{"compound": "atomic N on the Si/Ti-terminated Ti5Si3(0001) surface", "system": "2.1 N atoms/nm², most stable site", "method": "rev-vdW-DF2", "lowest of the three N normal-mode frequencies in a rigid host [1/cm]": 352, "middle of the three vibrational frequencies of N (host atoms fixed) [1/cm]": 359, "frozen-host frequency of the hardest of the three vibrational modes of the nitrogen atom [1/cm]": 482}
{"compound": "TS geometry for migration of atomic nitrogen into the Al3Ti(110) surface terminated by Al", "system": "the weakest-bound atom of a 10.0 N atoms/nm² adlayer (7 per cell), others kept on the surface, between its most stable site within 2.15 Å below the surface and that 2.15–5 Å deep", "method": "rev-vdW-DF2", "remark": "the layer reconstructs the surface, and other reconstructions may be lower; a whole plane shifted sideways, so it may depend on the slab's size; the saddle leads to a state with a displaced host atom", "wavenumber ν̃ of the lower of two localised N modes across the path in a static lattice [1/cm]": 415, "ν_⊥(N) (higher of two modes perpendicular to the path, fixed host) [1/cm]": 609}
{"compound": "interstitial nitrogen just below the rhodium (100) surface", "system": "3 N* per cell, areal density 5.2 nm⁻², weakest-binding one moved to its minimum-energy site 2.15–4.3 Å under the surface, other N* staying adsorbed", "method": "rev-vdW-DF2", "lowest of the three N normal-mode frequencies in a rigid host [1/cm]": 426, "middle of the three vibrational frequencies of N (host atoms fixed) [1/cm]": 468, "frozen-host frequency of the hardest of the three vibrational modes of the nitrogen atom [1/cm]": 483}
{"compound": "added nitrogen atom in amorphous W64B20N16", "system": "in one cell, at the highest saddle of the easiest endless path, with nearby atoms B 1.47, B 1.48, W 2.13, W 2.14, W 2.31 Å away", "method": "DFT-r2SCAN", "remark": "a learned potential made the glass; no mode is imaginary here, as the unstable one also moves the host", "lowest of the three normal-mode frequencies of nitrogen in a rigid host [1/cm]": 249, "N vibrational frequency (host atoms fixed, middle of three modes) [1/cm]": 545, "N vib. freq. (highest of 3, fixed host) [1/cm]": 842}
{"compound": "subsurface N interstitial at the Ru(10-15) stepped surface", "system": "N coverage of 1.0 atoms/nm², most favorable site at most 2.15 Å beneath the surface", "method": "rev-vdW-DF2", "lowest of the three N normal-mode frequencies in a rigid host [1/cm]": 299, "middle of the three vibrational frequencies of N (host atoms fixed) [1/cm]": 536, "frozen-host frequency of the hardest of the three vibrational modes of the nitrogen atom [1/cm]": 766}